Ga2O6Zn3 (space group R3m) by MACE-MPA-0 (machine-learned potential) => softest optical mode frequency at q = 0 (negative if unstable) 56.49 cm^-1
HfN (space group P-6m2) by WC => mean density of states in a window of roughly ±0.2 eV centred on EF 0.754 states/eV per atom, Fermi velocity averaged over the Fermi surface 3.485 10⁵ m/s, shear modulus (VRH average) 145.0 GPa, isotropic Young's modulus in the Voigt–Reuss–Hill (VRH) scheme 366.0 GPa, stiffness matrix element C11 474.9 GPa, stiffness matrix element C12 158.1 GPa; vs measured: HfN (Fm-3m): shear modulus = 141 GPa (isotropic average), Young's modulus = 420 GPa (ceramic, 298 K, stoichiometric, porosity unknown)
CdMgTe2 (space group P3m1) by r2SCAN+D3(BJ) => average volume per atom 33.8 Å³/atom
NiPtTe2 (space group R3m) by LDA => E_form -0.25 eV per atom